Simulation summary

## MoVGe4 (space group Cmmm, No. 65)
r2SCAN results
mass density: 8.187 g/cm3
average nearest-neighbor distance: 2.654 Å
a-axis lattice constant: 4.659 Å
b-axis lattice constant: 8.185 Å
lattice parameter c: 4.653 Å
average V-site bond length (10 nearest neighbors): 2.694 Å

## Sr2Mg2Zn2Si3Ge (space group C2)
HSE03 results
computed bandgap: 0.00 eV

## Mg2Cd3Se3Te2 (space group R3m)
PBEsol+D3(BJ) results
computed smallest direct gap: 0.423 eV

## Zn2MgS2Te (space group Imm2, No. 44), uniaxial [100] strain of -1.6%
HSE06 results
computed bandgap: 1.95 eV